Formula; Space group; System; Theory; Remark; Result
orthorhombic AgMg4Ca(101) surface; Pmma; terminated by half a layer of Mg over Ca; DFT (r2SCAN); -; Δz of surface Mg (positive away from the slab center) -0.04 Å
double perovskite DyBa2SbO6; -; N_O center; r2SCAN with HSE06 band edges; -; "unpaired electron number in the q = +1 state 2; unpaired electron number in the q = 0 state 1; unpaired electron number in the q = -1 state 0.00"
orthorhombic silver tetraiodozincate(110) surface; Pmn21; terminated by Zn over I, from the bulk band edges; hybrid DFT (HSE06); -; EA 3.32 eV
orthorhombic strontium bismuth tantalate(100) surface; Cmc21; terminated by O over Bi, from the bulk band edges; hybrid DFT (HSE06); -; ionization potential (IP) 5.76 eV
orthorhombic AlAu2Sr(101) surface; Pnma; terminated by Sr over Au; DFT (r2SCAN); -; WF 3.07 eV
orthorhombic lead(II) oxide; Pmn21; -; hybrid DFT (HSE06); -; calculated monolayer band gap 3.47 eV
rutile germanium dioxide; P42/mnm; Ta diffusing interstitially, +5 charge state; DFT (r2SCAN); "r2SCAN's barrier changed by -0.85 eV from the smaller supercell to the larger, so it may not be converged in the cell's size; In r2SCAN a form with the displaced host atom further from the guest, or the host further rearranged, lies up to 0.8 eV below the lowest compact form"; Em (3D) 2.08 eV
orthorhombic Ga2BaSe4(010) surface; Cccm; terminated by half a layer of Ba over Se; r2SCAN+rVV10; -; surface energy 0.53 J/m2
gallium nitride; -; migration of the In_Ga–V_Ga pair, -3 charge state; RPA+ on HSE06's orbitals; this method missed its lab check; hopping barrier within the (0 0 1) plane 2.16 eV
tetragonal Nb4O5(100) surface; P42/nmc; terminated by NbO2 over Nb2O; DFT (r2SCAN); -; "Δz of surface Nb (positive away from the slab center) -0.03 Å; Δz of surface O (positive away from the slab center) 0.11 Å"
La2SnO2S3; Pnma; (001) surface, ending in half a plane of La4S6 over Sn; DFT (r2SCAN); -; Δz of surface La (positive away from the slab center) -0.38 Å
orthorhombic CaGaO4B; Ccc2; N_O center, on the 8d position, fractional coordinates 0.2, 0.36, 0.32; hybrid DFT (HSE06); -; "trap level Et − Ev (+3/+2) 0.59 eV; trap depth Ec − Et (+3/+2) 5.27 eV; trap level Et − Ev (0/-1) 2.95 eV; trap depth Ec − Et (0/-1) 2.91 eV"